r2SCAN gives the (100) surface of LaGa2Al4 in Cmmm (6.3 Å film) a surface formation energy of 0.90 J/m². LDA predicts that the (110) tetragonal Ni₈In surface in No. 139 (10.7 Å thick) (remark: doubtful: it includes the strain energy of another functional's geometry) has a surface formation energy of 3.25 J/m².